Q: What does DFT (r2SCAN) give for trigonal SrLaCu2As2 (P-3m1, trigonal)?
A: The length of lattice vector a is 4.191 Å and the lattice parameter c is 8.637 Å.

Q: What does vdW-DF2 give for Be replacing Fe (site 1 of 2) in orthorhombic Fe3O4 (Amm2, orthorhombic) (site fraction 1/18)?
A: The density of states within about 0.4 eV of the Fermi energy is 0.603 states/eV per atom, the electron spin polarization in an energy window around EF is 1.21 %, the M_tot per cell is 4.05 μB and the largest atomic spin magnetic moment is 3.597 μB.

Q: What does DFT-PBEsol give for rhombohedral Ir3Co4 (R3m, rhombohedral)?
A: The length of lattice vector a is 2.623 Å, the lattice parameter c is 43.23 Å, the ρ is 15.71 g/cm3, the average nearest-neighbour interatomic distance is 2.508 Å and the closest atom–atom distance is 2.436 Å.

Q: What does DFT-PBEsol give for Sr3As2 (Immm)?
A: The volume is 38.9 A^3/atom.